Computed values

TlRe3S4Cl2 (P-1) | r2SCAN+rVV10 | density of states effective mass for electrons: 4.2 m_0 | effective density of states in the conduction band at 300 K: 2.2e+20 cm⁻³ | energy separation between the two lowest conduction bands: 0.15 eV | hole effective mass: 5.1 m_0 | valence band DOS mass: 6.1 m_0 | valence-band effective DOS at 300 K: 3.8e+20 cm⁻³
C17H15ClN2O5 (P-1) | r2SCAN + SOC | spin splitting of the valence band: 0.00 meV | VB spin-splitting coefficient α: 0.00 eV Å | conduction-electron spin splitting: 0.00 meV | spin-splitting coefficient α_CB: 0.00 eV Å
AlRu4Ge3 (P4/mmm) | r2SCAN | resistivity–mean free path product along the worst axis: 15.9 ×10⁻¹⁶ Ω m²
Zn6YCa5 (Cmmm) | r2SCAN | resistivity–mean free path product along the worst axis: 14.9 ×10⁻¹⁶ Ω m²
Ni3S4 (Fd-3m) | r2SCAN | mean net atomic charge of Ni from Bader analysis: 0.68 e | mean net atomic charge of S from Bader analysis: -0.51 e
HgAg2GeTe4 (I-4) | r2SCAN+rVV10 | shear modulus G: 13.5 GPa | elastic modulus (E): 37.0 GPa | Poisson's ratio: 0.37 | ρ_calc: 6.55 g cm⁻³ | bulk modulus: 46.4 GPa | Ranganathan–Ostoja-Starzewski anisotropy index: 0.97
C18H11N3O2 (P1) | r2SCAN+rVV10 | volume: 10.2 Å³ per atom
SrSb3 (C2/m) | r2SCAN+rVV10 | mean net atomic charge of Sr from Bader analysis: 1.41 e | mean net atomic charge of Sb from Bader analysis: -0.47 e